Q: What does r2SCAN+rVV10 give for Cs2MgH4 (I4/mmm)?
A: The magnetic moment is 0.00 μB per atom.

Q: What does r2SCAN+U give for GaCrMo2O8 (Cmm2)?
A: The magnetic moment is 0.42 μB per atom.